Computed values

Formula & Symmetry & System & Theory & Remark & Result \\
\hline
Hg$_2$Zn$_3$S$_2$Te$_3$(010) & #44 & film thickness 8.5 Å & r²SCAN & - & surface energy 0.22 J/m² \\
ZrRhAs & #62 & - & r2SCAN+D3(BJ)+SOC & doubtful & density of states within about 0.4 eV of the Fermi level 0.263 states/eV per atom \\
Mg2AlBiO6 & R3 & - & r²SCAN & - & lattice constant a 5.159 Å; lattice constant c 13.78 Å \\
Pt$_7$Cu & #225 & Cu-site Cd (Cd$_\text{Cu}$), sublattice concentration 1/4 & rev-vdW-DF2 & - & density of states within about 0.4 eV of the Fermi level 1.120 states/eV per atom \\
CoCuAl2 & Cmme & - & GGA-PBEsol & - & elastic Debye temperature 566.5 K \\
wurtz-stannite Cu$_2$CdSiS$_4$ & - & Cu-site Zr (Zr$_\text{Cu}$), with 12.5% zirconium & vdW-DF-cx & - & net spin moment of the cell 0.940 μB; largest spin moment on one atom 0.601 μB \\
TiCo4Ge6 & I-42m & (001) surface, 12.7 Å film & r²SCAN & - & surface energy 1.41 J/m² \\
In$_2$GaTeSe$_2$ & #8 & - & r2SCAN+D3(BJ) & - & hole mass (harmonic mean over directions) 0.222 m_e \\